Within r²SCAN, Ti2Nb2VB6 [Cmmm] is found to have a B 2p PDOS per atom integrated over occupied states of 2.6 and a centroid of the occupied B 2p PDOS (EF = 0) of -4.40 eV.
Within r²SCAN, Ca3CuSi3 [C2/m] is found to have an average interband ε₂ between 800 and 2500 nm of 10.
FrHCl6 [C2/m] was studied in r2SCAN+rVV10, where its formation energy per atom equals -0.84 eV/atom.
NaCaTaS4 [P21/m] was studied in r2SCAN+rVV10, where its E_coh (SOC) equals 4.88 eV/atom.
Within r²SCAN, Ca2MnPt7P3 [I-4m2] is found to have an avg. Bader charge (Ca) of 1.44 e, an avg. Bader charge (Mn) of 1.12 e, an avg. Bader charge (Pt) of -0.53 e and an avg. Bader charge (P) of -0.09 e.
K3Tb3PaS8 [R-3m] was studied in r2SCAN+rVV10 shifted to the HSE06 gap (remark: 4f levels left out), where its computed offset of the absorption onset above the band gap equals 0.20 eV, its direct absorption onset at α = 10 μm⁻¹ equals 4.62 eV, its α_dir(589 nm) equals 3.9 per μm and its theoretical maximum power conversion efficiency of a 0.5 μm thick solar cell from direct absorption equals 16.9 %.
CdAlIO6 [P-31c] was studied in r²SCAN, where its effective mass of conduction electrons within the a–b plane equals 0.37 mₑ and its electron effective mass along [001] equals 0.45 mₑ.
La2CF [R-3m] was studied in r²SCAN, where its N_5d(EF) of La in states/(eV·La atom) equals 0.60, its N_4f(EF) of La in states/(eV·La atom) equals 0.070, its N_2p(EF) of C in states/(eV·C atom) equals 0.063 and its N_2p(EF) of F in states/(eV·F atom) equals 0.026.
Within r²SCAN, Ca2PdPt4Sb3 [P-4m2] is found to have a reflectivity for light of wavelength 450 nm of 39 %, a reflectivity for light of wavelength 550 nm of 47 %, a reflectivity for light of wavelength 633 nm of 54 % and a reflectivity for light of wavelength 650 nm of 54 %.
C14H14B2CuN2O8S4 [P-1] was studied in HSE06, where its computed bandgap equals 2.11 eV.
Within r²SCAN, ZrCoNiSn [F-43m] is found to have a N_4d(EF) of Zr in states/(eV·Zr atom) of 0.41, a N_3d(EF) of Co in states/(eV·Co atom) of 0.45, a N_3d(EF) of Ni in states/(eV·Ni atom) of 0.54, a N_5s(EF) of Sn in states/(eV·Sn atom) of 0.012 and a N_5p(EF) of Sn in states/(eV·Sn atom) of 0.12.
HgNbI6 [C2/m] was studied in HSE06, where its computed minimum direct band gap equals 1.45 eV.
Within r2SCAN+U, PbCuF6 [P-1] is found to have a F 2p PDOS per atom integrated over occupied states of 5.6 and a centre of gravity of the occupied F 2p states with respect to the top of the valence band of -2.77 eV.
K2MgZnF6 [P4/mmm] was studied in r²SCAN, where its splitting of the top two valence bands equals 0.57 eV.
Within r2SCAN+U, FeIrO5 [P-1] is found to have a bulk elastic modulus of 94 GPa.
MgNi6Ga5 [Cmmm] was studied in r²SCAN, where its real permittivity ε′ at 633 nm equals -1.0 and its Im(ε) at 633 nm equals 9.5.